compound & symmetry & theory & result \\
\hline
Bi$_{2}$LuO$_{4}$Br & P4/mmm, no. 123 & DFT (r2SCAN) & average Lu vibrational frequency ω$_{av}$ 118 cm^-1; average Bi vibrational frequency ω$_{av}$ 116 cm^-1; average O vibrational frequency ω$_{av}$ 396 cm^-1; average Br vibrational frequency ω$_{av}$ 86 cm^-1 \\
Nd$_{3}$SbO$_{7}$ & Cmcm, no. 63 & DFT (r2SCAN) & average Nd vibrational frequency ω$_{av}$ 138 cm^-1; average Sb vibrational frequency ω$_{av}$ 240 cm^-1; average O vibrational frequency ω$_{av}$ 410 cm^-1 \\
sodium stannate & C2/c, no. 15 & DFT (r2SCAN) & average Na vibrational frequency ω$_{av}$ 219 cm^-1; average Sn vibrational frequency ω$_{av}$ 209 cm^-1; average O vibrational frequency ω$_{av}$ 424 cm^-1 \\
MgCaB$_{14}$ & Imma, no. 74 & DFT (r2SCAN) & average Ca vibrational frequency ω$_{av}$ 213 cm^-1; average Mg vibrational frequency ω$_{av}$ 340 cm^-1; average B vibrational frequency ω$_{av}$ 692 cm^-1 \\